r²SCAN gives Ni substituting for Li in LiH [Fm-3m] (12.5% Ni) a total spin moment m$_s$ of the cell of 1 μ_B and a largest on-site spin moment of 0.758 μ_B.

PBEsol gives a Hg-for-B substitution in cristobalite-like boron phosphate (1 out of 8) a total spin moment m$_s$ of the cell of 1 μ_B and a largest on-site spin moment of 0.193 μ_B.

PBE+D3(BJ) predicts that a neutral W-on-Ti antisite defect in WTiS$_2$Te$_2$ [P-6m2, no. 187] (supercell of 24 atoms) has a total spin moment m$_s$ of the cell of 2.247 μ_B and a largest on-site spin moment of 0.597 μ_B.

PBEsol gives a neutral missing As atom (next to 1 Al and 3 Ga) in GaAl$_4$P$_3$As$_2$ [Cm, no. 8] (supercell of 30 atoms) (remark: doubtful) a total spin moment m$_s$ of the cell of 0.499 μ_B and a largest on-site spin moment of 0.058 μ_B.

PBE gives a neutral In vacancy (site 3 of 3) in In3Ga3Al2N8 [Cm] (32-atom cell) a total spin moment m$_s$ of the cell of 3 μ_B and a largest on-site spin moment of 0.540 μ_B.

PBEsol predicts that a neutral Na-on-Cu antisite in Na2Cu2TeO6 [C2/m] (33-atom cell) has a total spin moment m$_s$ of the cell of 0.000 μ_B and a largest on-site spin moment of 0.535 μ_B.

LDA gives a Cd-for-Ga substitution in scandium indium gallium oxide (Sc$_2$InGaO$_6$) [R3, no. 146] (1 out of 4) a total spin moment m$_s$ of the cell of 1 μ_B and a largest on-site spin moment of 0.123 μ_B.

r²SCAN predicts that C substituting for N (site 2 of 3) in GaAl5N6 [P31m] (1 in 18) has a total spin moment m$_s$ of the cell of 0.999 μ_B and a largest on-site spin moment of 0.302 μ_B.

revPBE predicts that neutral interstitial H in cubic strontium titanium oxide (supercell of 40 atoms) has a total spin moment m$_s$ of the cell of 1 μ_B and a largest on-site spin moment of 0.413 μ_B.

PBEsol+D3(BJ) gives an Ag-for-Zn substitution in magnesium zinc sulfide (Mg$_3$ZnS$_4$) [Pm-3m, no. 221] (1 out of 4) (remark: doubtful) a total spin moment m$_s$ of the cell of 0.405 μ_B and a largest on-site spin moment of 0.068 μ_B.

r²SCAN predicts that Cd substituting for In in ScInGa2O6 [R3] (1 in 4) has a total spin moment m$_s$ of the cell of 1 μ_B and a largest on-site spin moment of 0.110 μ_B.

r²SCAN predicts that a neutral missing N atom (site 8 of 8) in GeSi$_2$N$_4$ [Pm, no. 6] (supercell of 28 atoms) (remark: doubtful) has a total spin moment m$_s$ of the cell of 0.500 μ_B and a largest on-site spin moment of 0.130 μ_B.

r²SCAN+rVV10 predicts that a Pd-for-Cu substitution in copper iron tin sulfide [Fmm2, no. 42] (1 out of 8) (remark: doubtful: the moment doesn't fit the electron count, so bands are partly filled on this k-mesh) has a total spin moment m$_s$ of the cell of 0.671 μ_B and a largest on-site spin moment of 3.210 μ_B.

PBEsol predicts that a P-for-Si substitution in epsilon-iron monosilicide (12.5% P doping) has a total spin moment m$_s$ of the cell of 1 μ_B and a largest on-site spin moment of 0.165 μ_B.

PBEsol predicts that O substituting for N (site 4 of 6) in ScInN2 [P3m1] (1 in 18) (remark: doubtful) has a total spin moment m$_s$ of the cell of 0.500 μ_B and a largest on-site spin moment of 0.037 μ_B.

r²SCAN predicts that neutral interstitial H in cubic manganese hexafluorozirconate (supercell of 32 atoms) has a total spin moment m$_s$ of the cell of 21 μ_B and a largest on-site spin moment of 4.633 μ_B.